Calculated properties

Sr5CrN5 in C2/m / r2SCAN+rVV10 / rigidity modulus: 28 GPa / tensile modulus: 70 GPa